Simulation summary

SevenNet-l3i5 (machine-learned potential) predicts that Ca4Ag3AuP4 (Imm2) has a formation energy of -0.79 eV per atom. DFT (LDA) predicts that Mg2Zn3Se3Te2 (Cm, monoclinic) (remark: doubtful) has a hole mass (harmonic mean over directions) of 0.270 m_e. hybrid DFT (HSE06) predicts that V6N (P-31m, trigonal) has a volume of 12.1 Å³ per atom. DFT (LDA) predicts that rocksalt tantalum monocarbide (Fm-3m, cubic) (+1.5% axial strain in the [111] direction) has a lowest optical phonon at the zone centre (negative if imaginary) of 561.0 cm⁻¹.